Calculated properties

Sr2Mg2Sb2Te (01-18) surface (R-3m) / r2SCAN+rVV10 / surface energy 0.65 J/m²
P4O6 (P21/m), (111) surface / r2SCAN+rVV10 / surface energy 0.11 J/m²
Nb16Sn5C12 (0001) surface (P63/mmc) / r2SCAN+rVV10 / surface energy 0.40 J/m²
CrVN2 (10-10) surface (P63/mmc) / r2SCAN meta-GGA / surface energy 2.66 J/m²
ScTiRu4AlSi (103) surface (P4/mmm) / r2SCAN meta-GGA / surface energy 2.45 J/m²
Ga5As3S3 (312) surface (Pmm2) / r2SCAN+rVV10 / surface energy 0.76 J/m²
Nb2GeN (010) surface (Cmcm) / r2SCAN meta-GGA / surface energy 0.86 J/m²
NaLiTlMgSbSe4 (10-10) surface (P63mc) / r2SCAN+rVV10 / surface energy 0.49 J/m²
Ca3O(CO4) (I4/mcm), (112) surface / r2SCAN meta-GGA (remark: may be polar) / surface energy 1.82 J/m²
Mg7HgCd16Zn8O32 (11-2) surface (C2/m) / r2SCAN meta-GGA / surface energy 1.03 J/m²
NiIr3Si2 (P-4m2), (101) surface, no spin / r2SCAN meta-GGA / surface energy 2.11 J/m²
ordered Mg0.5Cd0.5InI3 (102) surface (P21/m) / r2SCAN+rVV10 / surface energy 0.20 J/m²
Ag3PS4 (silver thiophosphate) (Pmn21), (120) surface / r2SCAN meta-GGA / surface energy 0.21 J/m²
ordered TaCoGe0.5Si0.5 (001) surface (P-4m2), nonmagnetic calculation / r2SCAN meta-GGA (remark: may be polar) / surface energy 2.99 J/m²
LiGdAg3Ir3(SO4)8 (001) surface (P-1) / r2SCAN meta-GGA (remark: may be polar) / surface energy 0.71 J/m²
HoWO4Cl (001) surface (C2/m) / r2SCAN meta-GGA / surface energy 0.40 J/m²